Calculated properties

1. C2 Mo3 N2 Ru1 (P-3m1, #164), Sn incorporated on the Mo sublattice (next to 3 C and 3 N), substituted fraction x = 1/12: r2SCAN+SOC density of states within about 0.4 eV of the Fermi energy 0.559 states/eV per atom
2. Ir1 Rh6 Zn1 (P4/mmm, #123), neutral vacant Zn site, calculated in a cell of 32 atoms: HSE12s density of states within about 0.4 eV of the Fermi energy 0.693 states/eV per atom
3. Pt4 S2 Se3 Te3 (P1, #1), neutral Te-on-Pt antisite (next to 2 S and 4 Te), calculated in a cell of 24 atoms: vdW-DF3-opt2 density of states within about 0.4 eV of the Fermi energy 0.322 states/eV per atom
4. SrPt4B (P6/mmm), neutral Pt vacancy (6-fold site), 36-atom cell: DFT-HSE06 density of states within about 0.4 eV of the Fermi energy 0.364 states/eV per atom